We ran hybrid DFT (HSE06) on RbKC2 [Pnma] and found that its calculated widest gap near the Fermi level is 5.025 eV and its calculated gap between filled and empty levels is 5.025 eV.
We ran hybrid DFT (HSE06) on Cd substituting for In in InAl4P3Sb2 [R3m] (1 in 4) and found that its calculated widest gap near the Fermi level is 0.950 eV and its calculated gap between filled and empty levels is 0.000 eV.